Simulation summary

Formula & Case & Functional & Result \\
\hline
entrance-channel complex of the gas-phase RhH(PF3)3 + N2H4 → RhH(NH2)2(PF3)3 oxidative addition & singlet & ωB97X-D3(BJ) & scissile N–N bond distance 1.43 angstrom; Mayer bond order of the nitrogen–nitrogen bond that breaks during the reaction 1.08; Rh–N distance for the shorter bond formed in the reaction 2.28 angstrom; bond order from Mayer analysis of the shorter Rh–N bond formed on going from reactants to products 0.38; Rh-N distance, longer of the reaction's new bonds 3.12 angstrom; Mayer bond order of the longer Rh-N bond formed in the reaction 0.03 \\
entrance-channel complex of the gas-phase IrCl3 + N2H4 → Ir(NH2)2Cl3 oxidative addition & triplet & ωB97X-D3(BJ) & scissile N–N bond distance 1.45 angstrom; Mayer bond order of the nitrogen–nitrogen bond that breaks during the reaction 1.05; Ir–N distance for the shorter bond formed in the reaction 2.07 angstrom; bond order from Mayer analysis of the shorter Ir–N bond formed on going from reactants to products 0.59; Ir-N distance, longer of the reaction's new bonds 2.94 angstrom; Mayer bond order of the longer Ir-N bond formed in the reaction 0.09 \\